First-principles data

* MgHfRhGa (F-43m): GGA-PBEsol density of states within about 0.4 eV of the Fermi energy 0.442 states/eV per atom
* Ag2PdF4, (010) film, about 9 Å thick (on the ordered crystal's own axes), with Br for the outermost F: HSEsol E_vac − E_CBM 4.1 eV
* MgCu8In3 (P3m1, No. 156), neutral V_In defect (next to 12 Cu, 3 In and 1 Mg), 36-atom host supercell: N12 density of states within about 0.4 eV of the Fermi energy 0.315 states/eV per atom
* BaAg2GeS4 (010) surface (I222, No. 23), 10.3-Å-thick slab: HSE mean nearest-neighbor separation 2.412 angstrom, slab thickness between the outermost nuclei 9.793 angstrom, minimum distance between any two atoms 2.213 angstrom
* Hf2CSn (11-20) surface (R3m, No. 160), 9.9-Å-thick slab: HSE calculated Eg 0.0 eV
* Y6GeTe3Se2 (C2/m), (010) surface, 6.2 Å film: HSE12s calculated Eg 0.0 eV
* PdZn8 (I4/mmm, No. 139), Li_Zn defect (next to 2 Pd and 10 Zn), 1 in every 24 substituted: WC (remark: doubtful: it includes the strain energy of another functional's geometry) substitutional energy -0.6 eV
* InCrO2 (R-3m, No. 166): GGA-PBEsol compression modulus 135 GPa
* Fe5Al4Si (P4/mmm), neutral Si vacancy, 40-atom cell: GGA-PBEsol (remark: doubtful) density of states within about 0.4 eV of the Fermi energy 1.079 states/eV per atom, spin polarization near the Fermi level -55.99 %, net spin magnetisation per cell 14.34 μB, maximum site-projected spin moment 0.854 μB
* Zr4Co7Ge3Si3 (R3m, No. 160): AM05 density of states within about 0.4 eV of the Fermi energy 0.530 states/eV per atom
* CsRbZn2P2 (P-3m1), K substituting for Cs, 1 in 4: r²SCAN lattice parameter along the a axis 4.086 angstrom, c-axis lattice parameter 11.13 angstrom, average distance from the dopant site to its 18 nearest neighbors 3.822 angstrom, volumetric strain based on volume per atom -1.415 %
* O2Ti-II (Pbcn, No. 60), K dopant on a Ti site, 1/8 substitution: HSE substitutional energy 11.9 eV